Calculated properties

formula	symmetry	theory	result
HgIn2Se2Te2	C2	LDA	lowest optical phonon frequency at Γ (imaginary shown as negative) 40.42 1/cm
NbOIBr	P1	HSE06+D3(BJ)	Hill shear modulus 24.77 GPa; Young's modulus (Voigt–Reuss–Hill average) 59.84 GPa; highest zone-center phonon frequency of the computed cell 532.3 1/cm; excess enthalpy over a mechanical mixture of C2 NbOBr2 and C2 NbOI2 7.973 meV/atom; ν (Hill average) 0.208
ordered V2Ir3Al0.5In0.5	I4/mmm	HSE	electronic DOS in a window of about ±0.4 eV centered on the Fermi energy 0.632 states/eV per atom
HfPtSi	P63mc	GGA-PBEsol	E_f -1.05 eV atom⁻¹
Ti2NbGa	Fm-3m	GGA-PBEsol	electronic DOS in a window of about ±0.2 eV centered on the Fermi energy 0.808 states/eV per atom; mean Fermi velocity ⟨vF⟩ 3.815 10⁵ m/s; Hill shear modulus 59.85 GPa; Young's modulus (Voigt–Reuss–Hill average) 157.8 GPa; elastic stiffness constant C11 190.6 GPa; elastic stiffness constant C12 121.6 GPa
PtSi2	Fm-3m	MACE-MPA-0 (machine-learned potential)	lowest optical phonon frequency at Γ (imaginary shown as negative) 190.3 1/cm
La2PtAg	P4/mmm	PET-OMat-S (machine-learned potential)	incompressibility 59 GPa
Zr2NbC2N	P-3m1	vdW-DF-cx	electronic DOS in a window of about ±0.2 eV centered on the Fermi energy 0.249 states/eV per atom
TaNi5	F-43m	GGA-PBEsol	incompressibility 248 GPa
ordered Cd0.4Hg0.6Te	R3m	Stillinger-Weber (force field)	incompressibility 42 GPa
ScZrRuPt	I-4m2	HSE	calculated band-gap energy 0.00 eV
BaPd2Ga	R-3m	LDA	average volume per atom 22.2 Å³ per atom